DFT results

Na6ZnSn2 [C2/m] / GGA-PBE / formation enthalpy: -0.17 eV per atom
Mg2ZnCdHg2Te6 [Pmn2_1], 2:2 superlattice / GGA-PBEsol / formation enthalpy: -0.43 eV per atom
Sb4S2TeSeI4 [Pm], 2:2 superlattice / PET-MAD-S 1.6+D3(BJ) (machine-learned potential) / formation enthalpy: -0.48 eV per atom
PdNiGeSi [Pm] / vdW-DF-C09 (remark: doubtful: it includes the strain energy of another functional's geometry) / formation enthalpy: -0.44 eV per atom